Computed values

Within r²SCAN, Sc3Cu4Si4 (scandium copper silicide) in Immm, no. 71 is found to have a mean Bader charge (Sc) of 1.61 e, a mean Bader charge (Cu) of -0.62 e and a mean Bader charge (Si) of -0.59 e.
Within r2SCAN+U, Ca2AlMoO5 (calcium aluminum molybdenum oxide) in Cc, no. 9 is found to have a mean electron effective mass of 0.51 electron masses.
Within r²SCAN, V6Ga7 intermetallic in Cm, no. 8 is found to have a mean Bader charge (V) of 0.50 e and a mean Bader charge (Ga) of -0.43 e.
Pd9AgBi2 intermetallic in P4/mmm, no. 123 was studied in r²SCAN, where its colour CIELAB (L*) equals 85, its colour CIELAB (a*) equals -2, its colour CIELAB (b*) equals 3 and its colour CIELAB (C*) equals 4.
Within r²SCAN, CuMgGe2O6 in C2/c, no. 15 is found to have a mean electron effective mass of 24.00 electron masses.
Within r²SCAN, Au3Zn2 intermetallic in Fdd2, no. 43 is found to have a mean Bader charge (Au) of -0.41 e and a mean Bader charge (Zn) of 0.62 e.
RaNbF6 (radium niobium fluoride) in C2/m, no. 12 was studied in r²SCAN, where its site moments (Nb) equals 0.48 μB.
Within r2SCAN+U, CsLiUCl5 (cesium lithium uranium chloride) in C2/c, no. 15 is found to have an electron density of states mass of 6.9 m_e, an effective density of conduction states at 300 K of 4.6e+20 per cm³, a distance to the next conduction band of its spin of 0.00 eV, a distance to the conduction bottom of the other spin of 0.60 eV, a hole mass of 22 m_e and a hole density of states mass of 12 m_e.
Within r²SCAN, InGa3 intermetallic in P63/mmc, no. 194 is found to have a states at the Fermi level per eV per atom of its element (In 5s) of 0.13, a states at the Fermi level per eV per atom of its element (In 5p) of 0.25, a states at the Fermi level per eV per atom of its element (Ga 4s) of 0.12 and a states at the Fermi level per eV per atom of its element (Ga 4p) of 0.29.
MgVRhIr in P4mm was studied in r²SCAN, where its mean Bader charge (Mg) equals 1.59 e, its mean Bader charge (V) equals 1.29 e, its mean Bader charge (Rh) equals -1.34 e and its mean Bader charge (Ir) equals -1.54 e.
Within HSE, CeCm3(PO4)4 in Cm, no. 8 is found to have a sizes of the largest moments within atomic spheres (Cm) of 6.51 μB and a sizes of the largest moments within atomic spheres (Ce) of 0.94 μB.
Zn4MnO5 (zinc manganese oxide) in Cm, no. 8 was studied in r2SCAN+U shifted to the HSE06 gap, where its calculated onset above band gap equals 0.08 eV, its onset of direct absorption at 10 per μm equals 3.54 eV, its direct absorption at 589 nm equals 2.9 per μm and its efficiency of an ideal solar cell 0.5 μm thick by direct absorption equals 22.3 %.
MoNiP (molybdenum nickel phosphide) in Pnma, no. 62 was studied in r²SCAN (remark: metallic, and in good metals electrons carry most of the heat), where its bulk over shear modulus equals 3.25, its longitudinal sound speed equals 6.49 km/s, its transverse sound speed equals 3.03 km/s, its mean sound speed equals 3.41 km/s, its Debye temperature equals 442 K and its minimum lattice thermal conductivity equals 1.3 W/(m K).
Within r²SCAN, Ra5Al5Pb in P-6m2 is found to have an interband ε2 (0.5 eV) of 14, an interband ε2 (0.75 eV) of 20, an interband ε2 (1 eV) of 18, an interband ε2 (1.25 eV) of 22, an interband ε2 (1.5 eV) of 28 and an interband ε2 (2 eV) of 23.
Within r2SCAN shifted to the HSE06 gap, CdReO4Cl in C2/m is found to have a refractive index at long wavelengths of 1.82, an electronic permittivity of 3.30, a refractive index at 589 nm of 1.86, a birefringence at long wavelengths of 0.032, a birefringence at 589 nm of 0.034 and a Abbe number of 28.
Within r2SCAN shifted to the HSE06 gap, cesium indium pyrophosphate (CsInP2O7) in P21/c, no. 14 is found to have a refractive index at 589 nm (at 33° from c) of 1.61, a refractive index at 589 nm (along b) of 1.62 and a refractive index at 589 nm (at 48° from a) of 1.63.